First-principles data

Calculations on a Mg substitutional on Ni in Ni₂In₃ (P-3m1, #164) (substituted fraction x = 1/12) with HSE yield a DOS within ~0.4 eV of E_F of 0.246 states/eV per atom.